DFT results

* HfTaIr6 (Fm-3m, #225): revTPSS (remark: doubtful: it includes the strain energy of another functional's geometry) excess enthalpy over a mechanical mixture of Pm-3m TaIr3 and Pm-3m HfIr3 -12.06 meV/atom